Computed values

We ran PET-OMat-S (machine-learned potential) on KYTe2 (space group P-3m1) and found that its lowest Γ-point phonon frequency excluding acoustic modes (imaginary reported as negative) is 76.36 cm⁻¹, its isotropic average of the lattice thermal conductivity tensor at 300 K is 2.212 W m-1 K-1, its lattice contribution to the thermal conductivity normal to the c axis at 300 K is 2.705 W m-1 K-1, its κph ∥ c at 300 K is 1.225 W m-1 K-1 and its isotropic average of the lattice thermal conductivity tensor at 300 K in the absence of isotopic disorder is 2.239 W m-1 K-1.

We ran HSEsol+SOC on Sc3ZrSb2 (space group P-4m2) and found that its density of states within about 0.2 eV of the Fermi energy is 0.547 states/eV per atom.

When AgBO2 (space group Cc) is calculated with r²SCAN, the lattice constant b is 12.30 Å, the lattice parameter c is 4.412 Å, the density is 4.374 g/cm³, the mean nearest-neighbour (NN) spacing is 1.544 Å and the conventional-cell β is 99.69 degrees.

We ran GGA-PBEsol on Pb2HfO4 (space group P42/mbc) and found that its enthalpy of formation is -2.1 eV per atom.

We ran r²SCAN on Cd4SnSe5 (space group I4/mmm) (+2% uniaxial strain along [110]) and found that its mean transverse strain ε_trans is -0.492 %.

We ran TM on Al3Rh2 (space group P-3m1) and found that its enthalpy of formation is -0.7 eV per atom.

We ran r²SCAN on dihafnium nitride (space group P-3m1) and found that its V/N is 15 Å³/atom.

We ran r²SCAN on ordered W0.8Mo0.2C (space group Amm2) and found that its EPC constant λ is 0.162 and its electron mean free path λ (300 K) is 23.28 nm.